First-principles data

When a neutral Al-on-Fe antisite in FeGaAl (space group I4mm) (27-atom cell) is calculated with PBEsol, the theoretical gap between filled and empty levels is 0.000 eV.

We ran HSE06 on the (1 1 0) facet of cubic Ba₂NaO₆Ru (space group Fm-3m) (11.6 Å thick film) (remark: doubtful) and found that its electron affinity is 5.02 eV.

We ran PBEsol on tetragonal Co₂Fe₃Mn₃Ni₄ (space group P4mm) and found that its energy of formation is -0.01 eV per atom.

When the (001) surface of CrNi2 (space group I4/mmm) (21.3 Å film) is calculated with MEAM (force field), the surface energy is 1.76 J/m².